[RPA@r²SCAN] Mg₄SnGeO₈ (F4̄3m, no. 216): enthalpy of mixing ΔH_mix from the Fd3̄m end members Mg₂GeO₄ and Mg₂SnO₄ = 8.387 meV/atom